DFT results

1T-PtSe2 (P-3m1), sheet, 2 layers; LDA; valence band maximum below the vacuum level: 5.05 eV